We ran PBEsol on the (11-20) surface of PbSnSeTe in R3m (8.8 Å film) and found that its mean NN distance is 2.838 Å, its geometric slab thickness excluding atomic radii is 6.747 Å and its minimum atomic pair distance r<sub>min</sub> is 2.752 Å.
When Sn<sub>3</sub>GeHf<sub>2</sub>N<sub>8</sub> in Pm is calculated with PBE, the volume per atom is 16.4 Å³ per atom.
We ran PBEsol on diamond-cubic Ge(111) surface in Fd-3m (hydrogen-terminated film, 16.4 Å thick) and found that its conduction band minimum below the vacuum level is 4.08 eV.
When a 2D slab of TaWS<sub>4</sub> in Pmma (layer count 1) is calculated with PBE+rVV10L, the DOS near E<sub>F</sub> (about ±0.2 eV) is 0.430 states/eV per atom.
When a silver atom occupying a zinc lattice site (Ag<sub>Zn</sub>) in NiZnSn<sub>2</sub> in P-3m1 (25% Ag doping, -2% biaxial strain in the (0001) plane) is calculated with rev-vdW-DF2, the DOS near E<sub>F</sub> (about ±0.4 eV) is 0.410 states/eV per atom.
When CaMg7O2F12 in Pm is calculated with LDA (remark: doubtful: the cell isn't fully relaxed), the volume per atom is 10.6 Å³ per atom.
We ran PET-MAD-S 1.6+D3(BJ) (machine-learned potential) on Al<sub>2</sub>AsP in P-4m2 and found that its Debye characteristic temperature from elastic data is 446.5 K.
When the (110) surface of MnNiAs in F-43m (6.0 Å film) is calculated with r2SCAN, the DOS near E<sub>F</sub> (about ±0.2 eV) is 0.398 states/eV per atom, the near-E<sub>F</sub> spin polarization is 45.11 % and the max. atomic spin moment m<sub>s</sub> is 4.090 Bohr magnetons.